Computed values

orthorhombic NaVF₃ (#62); r2SCAN+U; electron effective mass 0.57 mₑ
monoclinic C₁₂H₁₈O₂S (#5); r2SCAN+rVV10; average Bader charge of C 0.00 e; average Bader charge of H 0.07 e; average Bader charge of O -1.27 e; average Bader charge of S 1.28 e